First-principles data

## amorphous SiO₂ surface with 4.1 fluorine atoms per square nanometer, etch step (*O)SiF3 + HF(g) + NH3(g) → *OH + NH3(g) + SiF4(g) (HF breaking the last Si-O back bond, with NH3 as the proton's relay; once the site has reacted with 2 HF), surface Si with pre-reaction bonds to F of 1.56, 1.57 and 1.57 Å and to O of 1.60 Å, of which the 1.60 Å one breaks, lateral cell area 1.45 nm²
HSE06-D3(BJ)//r2SCAN+rVV10 with a ωB97M-V cluster correction results
remark: r2SCAN+rVV10 missed its lab check on barriers; a barrierless path may exist; a higher saddle may lie on the way; a proton is already shared or passed in the adsorbed state; one patch of a glass that a learned potential made; one site of one small amorphous model; the saddle covers only a later part of the step; the surface is metastable, as it has a lower form
barrier height ΔE‡ above the adsorbed pre-reaction complex: 0.73 eV
max(E_later − E_earlier) over all pairs of states on the reaction pathway, desorption included: 1.34 eV

## clean AlN(0001)-2×2 with Al adatoms, reaction NH2N(CH3)2(g) → NH2* + N(CH3)2* (dissociative adsorption; NH2 goes to the Al rest atom and N(CH3)2 to the Al adatom) at an adatom and the nearest rest atom (bare Al and bare Al), 1.00 nm² cell
rev-vdW-DF2//r2SCAN+rVV10 results
remark: r2SCAN+rVV10 missed its lab check on barriers
intrinsic activation energy (adsorbed state to transition state): 0.42 eV
transition-state energy relative to the separated reactants: -1.24 eV
reverse activation barrier E_a,r: 3.14 eV

## H-saturated diamond(111) with every topmost C atom capped by one H, etch step F2(g) → 2 F (near the surface, with no covalent bond to it), with none of the surface's bonds parted, where those two aren't free atoms, but lie 2.0 Å apart as the molecule's anion (the first reaction of F2 near the C-C back bond of (*C)3CH), 0.88 nm² supercell
r2SCAN+rVV10 results
remark: this method missed its lab check on barriers; a spin crossing wasn't calculated; another bond may react more easily; no saddle was found
activation barrier with respect to the path's initial configuration: 0.00 eV

## Ge(100)-(2×1), with one H on each dimer atom, etch step (*Ge)2(*GeH)GeH + N2O(g) → (*Ge)2GeH-O-*GeH + N2(g) (N2O inserting O into the Ge-Ge dimer bond), 1.28 nm² cell
rev-vdW-DF2//r2SCAN+rVV10 results
remark: r2SCAN+rVV10 missed its lab check on barriers; a lower path may exist
barrier height ΔE‡ above the adsorbed pre-reaction complex: 1.40 eV
transition-state energy relative to the separated reactants: 1.26 eV
reverse barrier height measured from the adsorbed product state: 4.01 eV
max(E_later − E_earlier) over all pairs of states on the reaction pathway, desorption included: 1.40 eV

## Si(100)-(2×1), with one H on each dimer atom, reaction Si-H* + B(OEt)3 → Si-B(OEt)2* + EtOH (ligand exchange on a hydrogen-ended surface), 1.18 nm² cell
HSE06-D3(BJ)//r2SCAN+rVV10 results
remark: not checked against measurements
intrinsic activation energy (adsorbed state to transition state): 1.85 eV
transition-state energy relative to the separated reactants: 1.23 eV
E_a,rev (from adsorbed products): 0.62 eV
overall barrier E_b (biggest climb from any state to a downstream state, up to and including desorption): 1.85 eV

## bare β-Si3N4(0001), reaction Ti(NMe2)3* → Ti(NMe2)2* + NMe2* (further dissociation; following Ti(NMe2)4 → Ti(NMe2)3* + NMe2*; the grafted Ti is bonded to three N of the surface), 1.50 nm² surface cell
HSE06-D3(BJ)//r2SCAN+rVV10 results
remark: not checked against measurements; the saddle may be that of another motion
barrier height relative to the starting point of the path: 0.65 eV
reverse activation barrier E_a,r: 0.00 eV

## hydroxylated monoclinic HfO₂(001), with 7.6 bridging OH per nm², reaction O-H* + (O)2Zr(NMe2)2* → (O)3Zr(NMe2)* + HNMe2 (later ligand exchange; following O-H* + Zr(NMe2)4 → O-Zr(NMe2)3* + HNMe2 and then O-H* + O-Zr(NMe2)3* → (O)2Zr(NMe2)2* + HNMe2; the grafted Zr is bonded to three O of the surface), 1.06 nm² surface cell
HSE06-D3(BJ)//r2SCAN+rVV10 results
remark: r2SCAN+rVV10 missed its lab check on barriers; may be largely strain
activation energy: 0.77 eV
E_a,rev (from adsorbed products): 1.17 eV
overall barrier E_b (biggest climb from any state to a downstream state, up to and including desorption): 1.18 eV

## fluorinated bixbyite Y₂O₃(111) (F: 9.3 nm⁻²), etch step *YF3 + *O + HF(g) + H2O(g) → *YF3-F + *O-H + H2O(g) (HF splitting its H-F bond over YF3 and O, with H2O as the proton's relay), 1.94 nm² supercell
HSE06-D3(BJ)//r2SCAN+rVV10 results
remark: not checked against measurements; the surface has many forms, and lower ones may exist
barrier height ΔE‡ above the adsorbed pre-reaction complex: 0.98 eV
transition-state energy relative to the separated reactants: -0.44 eV
reverse barrier height measured from the adsorbed product state: 0.55 eV

## NH₂/OH/NH-terminated a-Si₂N₂O (1.7, 3.4 and 3.4 groups/nm², respectively), etch step (*N)(*O)2Si(OH) + H2O(g) → (*O)2Si(OH)2 + *NH (H2O breaking the Si-N back bond), surface Si with pre-reaction bonds to O of 1.62, 1.63 and 1.63 Å and to N of 1.71 Å, of which the 1.71 Å one breaks, lateral cell area 1.18 nm²
r2SCAN+rVV10 results
remark: this method missed its lab check on barriers; a higher saddle may lie on the way; its edge-sharing tetrahedra may be unusually reactive; one patch of a glass that a learned potential made; one site of one small amorphous model; the surface is metastable, as it has a lower form
barrier height ΔE‡ above the adsorbed pre-reaction complex: 1.78 eV
transition-state energy relative to the separated reactants: 0.77 eV
backward barrier: 1.10 eV

## (111) SrF₂ surface, ligand transfer F* + Hacac → acac* + HF, which hands acac to a top Sr atom (originally bonded to 7 F), surface unit cell of 1.29 nm²
r2SCAN+rVV10 results
remark: this method missed its lab check on barriers; a lower path may exist; the saddle may be that of another motion
barrier height measured from the adsorbed state: 0.93 eV
transition-state energy relative to the separated reactants: 0.03 eV
E_a,rev (from the adsorbed products): 0.12 eV
largest cumulative energy rise from any state to a later one on the reaction and desorption pathway: 1.30 eV

## (01-12) InF₃ surface, ligand transfer F* + Zn(CH3)2 → CH3* + ZnF(CH3), which hands CH3 to a top In atom (originally bonded to 6 F), surface unit cell of 1.17 nm²
HSE06-D3(BJ)//r2SCAN+rVV10 results
remark: r2SCAN+rVV10 missed its lab check on barriers; a barrierless path may exist; a lower path may exist; the saddle may be that of another motion
barrier height measured from the adsorbed state: -0.03 eV
transition-state energy relative to the separated reactants: -0.33 eV
E_a,rev (from the adsorbed products): 0.95 eV

## a-SiO₂ (1 OH per 6 Si, Si₃₆O₇₅H₆ supercell), reaction Si-OH + CH3OH → Si-OCH3 + H2O of one molecule with one Si-OH bond, reaction at Si in 4-fold O coordination, cleaving a representative 1.61 Å bond to O that links 1 H and 1 Si at an angle of 123°
r2SCAN+rVV10 results
remark: barely checked against measurements; the glass is a bond-switching model; other bonds change too; probably about 0.2 eV too low, to judge by coupled cluster on molecules; includes the molecule's move from another atom, where it may react more easily
activation barrier ΔE‡ referenced to the molecule's most stable precursor state at the bond: 1.71 eV